DFT results

We ran r2SCAN meta-GGA on V4W5Mo2 [C2/m] and found that its plasma energy is 5.74 eV, its root-mean-square Fermi velocity is 6.21 ×10⁵ m/s, its ρ0λ product is 10.1 ×10⁻¹⁶ Ω m², its lowest free-carrier plasma energy is 4.88 eV, its plasma frequency along the direction where it is highest is 6.74 eV and its resistivity–mean free path product along the best axis is 7.67 ×10⁻¹⁶ Ω m².
We ran r2SCAN meta-GGA on MnCrN2 [I-42d] and found that its electron occupation of the 3d subshell per manganese atom is 5.3, its occupied Mn 3d band centre relative to EF is -3.28 eV, its electron occupation of the 3d subshell per chromium atom is 4.4, its occupied Cr 3d band centre relative to EF is -3.59 eV, its electron occupation of the 2p subshell per nitrogen atom is 4.2 and its occupied N 2p band centre relative to EF is -5.03 eV.
When CaTcCl6 [C2/m] is calculated with r²SCAN+rVV10, the E_hull is 53 meV/atom, the E_coh per atom is 3.74 eV atom⁻¹ and the density is 2.46 g/cc.
When LiAlP4O12 [Pbcn] is calculated with r²SCAN shifted to the HSE06 gap, the energy at which direct absorption first reaches 1 per micrometre is 8.56 eV, the calculated blueshift of the absorption onset from the bandgap is 0.65 eV, the energy at which direct absorption first reaches 10 per micrometre is 9.70 eV, the optical absorption coefficient for vertical transitions at a wavelength of 589 nm is 0.00 per μm and the theoretical maximum power conversion efficiency of a 0.5 μm thick solar cell from direct absorption is 0.0 %.